{"formula": "monoclinic ordered CdSiP0.5As1.5", "sg": "C2", "xc": "vdW-DF3-opt2", "ΔE_f [eV per atom]": -0.11}
{"formula": "orthorhombic In3As2P", "sg": "Cmc21", "xc": "DFT-PBEsol", "ΔE_f [eV per atom]": -0.19}
{"formula": "V5Tl", "sg": "Cmmm", "xc": "hybrid DFT (HSE06)", "ΔE_f [eV per atom]": 0.10}
{"formula": "monoclinic NbW2Se6", "sg": "Cm", "xc": "r²SCAN+D3(BJ)", "ΔE_f [eV per atom]": -0.73}
{"formula": "tetragonal ordered Ti5Zn4Al0.5Ga0.5", "sg": "I4/mmm", "xc": "r²SCAN+D3(BJ)", "remark": "doubtful: it includes the strain energy of another functional's geometry", "ΔE_f [eV per atom]": -0.29}
{"formula": "CePd2Al8", "sg": "C2/m", "xc": "PET-OMat-S (machine-learned potential)", "ΔE_f [eV per atom]": -0.54}
{"formula": "trigonal La3BiS2", "sg": "P-3m1", "xc": "r²SCAN+SOC", "remark": "doubtful: it includes the strain energy of another functional's geometry", "ΔE_f [eV per atom]": -2.01}
{"formula": "tetragonal Na2RaSnSe4", "sg": "I-42m", "xc": "MS-PBEl", "ΔE_f [eV per atom]": -1.16}
{"formula": "monoclinic Ag6Cu3AlIn2", "sg": "C2/m", "xc": "MACE-MPA-0 (machine-learned potential)", "ΔE_f [eV per atom]": 0.01}
{"formula": "cubic ZrNbMn2", "sg": "Fm-3m", "xc": "DFT (r2SCAN)", "ΔE_f [eV per atom]": 0.07}
{"formula": "Mg3Cd3SeSTe4", "sg": "Cm", "xc": "MACE-MPA-0 (machine-learned potential)", "ΔE_f [eV per atom]": -0.78}
{"formula": "Mg2B", "sg": "C2/m", "xc": "PET-OMAD-S (machine-learned potential)", "ΔE_f [eV per atom]": -0.07}